Calculated properties

According to RPBE, W at the Σ27 (115)[1-10] symmetric tilt grain boundary in fcc Cu (1.0 solute atoms per nm²) (remark: the same calculation in r2SCAN missed its lab check; may depend on the cell's size) has a segregation energy at the most stable site, relative to the most stable site in bulk Cu (negative = bound) of -0.26 eV.